Calculated properties

With r2SCAN, we obtain for the (100) surface plane of Cu13Ta3Nb9O36 (P1, no. 1) a specific surface energy of 0.66 J m⁻². Calculations on the (01-15) surface plane of BaLa2O4 (R-3m, no. 166) with r²SCAN+U yield a specific surface energy of 0.61 J m⁻². With r²SCAN+U, we obtain for the (10-14) surface plane of CaFeMoSb2(PO4)6 (R3, no. 146) a specific surface energy of 0.86 J m⁻². With r2SCAN, we obtain for the (100) surface plane of calcium perrhenate (I-4, no. 82) a specific surface energy of 0.36 J m⁻².